First-principles data

| Formula | Space group | Functional | Remark | Spin-spiral rotation angle per unit length [° per nm] | Modulation period of the spiral spin structure [Å] | Angular deviation δθ from collinearity for the nearest twisted spin pair in the magnetic spiral [deg] |
|---|---|---|---|---|---|---|
| CuGa₂O₄ | #74 | r²SCAN+U | with a gain too small to trust | 163 | 22 | 47 |
| Gd₃In₅O₁₂ | #164 | DFT (r2SCAN) | with a gain too small to trust | 659 | 5 | 60 |